Calculated properties

In solute in tetragonal TiAl₃ (space group I4/mmm, tetragonal) (element-rich limits at μi = μi(pure element) or where a vacancy formation energy reaches zero, other compounds neglected) was studied in PBEsol on r²SCAN geometries (remark: the same calculation in r2SCAN missed its lab check; this route is in doubt), where its equilibrium activation energy Q for diffusion via Al vacancies in the Ti-rich limit, measured from its lowest-energy site equals 2.62 eV and its Q (V_Al mechanism, equilibrium, Al-rich, from the most stable site) equals 3.16 eV.
Ag solute in tetragonal CuAl₂ (space group I4/mcm, tetragonal) (element-rich limits at μi = μi(pure element) or where a vacancy formation energy reaches zero, other compounds neglected) was studied in r2SCAN (remark: this method missed its lab check), where its equilibrium activation energy Q for diffusion via Al vacancies in the Cu-rich limit, measured from its lowest-energy site equals 1.59 eV and its Q (V_Al mechanism, equilibrium, Al-rich, from the most stable site) equals 1.96 eV.
Within r2SCAN, Cu solute in cubic Al₃Sc (space group Pm-3m, cubic) (element-rich limits at μi = μi(pure element) or where a vacancy formation energy reaches zero, other compounds neglected) (remark: this method missed its lab check) is found to have a Q (V_Al mechanism, equilibrium, Al-rich, from the most stable site) of 2.74 eV and an equilibrium activation energy Q for diffusion via Al vacancies in the Sc-rich limit, measured from its lowest-energy site of 2.08 eV.
Au solute in cubic NiAl (space group Pm-3m, cubic) (element-rich limits at μi = μi(pure element) or where a vacancy formation energy reaches zero, other compounds neglected) was studied in r2SCAN (remark: this method missed its lab check), where its equilibrium activation energy Q for diffusion via Al vacancies in the Ni-rich limit, measured from its lowest-energy site equals 3.26 eV and its Q (V_Al mechanism, equilibrium, Al-rich, from the most stable site) equals 5.43 eV.